DFT results

crystal  space group  system  theory  remark  result
W2VSi2Ge  Cmmm, #65  -  optPBE-vdW  -  formation enthalpy 0.21 eV atom⁻¹
Sr2FeO2F2  I4/mmm, #139  -2.4% axial strain in the [110] direction  optB88-vdW  -  electronic DOS in a window of about ±0.2 eV centered on the Fermi energy 0.334 states/eV per atom; spin polarisation near the Fermi level -74.83 %; largest on-site spin moment 2.899 Bohr magnetons
titanium tin carbide  R3m, #160  lattice parameters set to Ti2GaC values  DFT-HSE06  -  computed E_gap 0.00 eV
YCuIn  P63/mmc, #194  -  DFT-PBEsol  -  electronic DOS in a window of about ±0.2 eV centered on the Fermi energy 0.631 states/eV per atom; VRH shear modulus G 43.35 GPa; Hill Young's modulus EH 110.0 GPa; elastic stiffness constant C11 158.3 GPa; elastic stiffness constant C12 67.80 GPa; elastic stiffness constant C13 51.46 GPa
SnSc2Se4  R-3m, #166  -  DFT-r2SCAN  -  CBM effective mass 1.02 m_0
MgCd3SeTe3  P3m1, #156  -  DFT (LDA)  -  formation enthalpy -0.42 eV atom⁻¹
Sn2Si7C  R3m, #160  -0.75% (0001) biaxial strain  DFT-r2SCAN  -  length of lattice vector a 3.837 Å; c lattice constant 47.95 Å; D_calc 3.635 g cm⁻³; nearest-neighbor distance averaged over all atoms 2.265 Å; shortest bond length from Si to its first coordination sphere 1.899 Å; longest Si–X distance (X = first-shell neighbor) 2.618 Å
AgCu5  P4/mmm, #123  -  DFT-PBEsol  without LO-TO splitting  maximum zone-center phonon frequency (no LO-TO splitting) 252 cm-1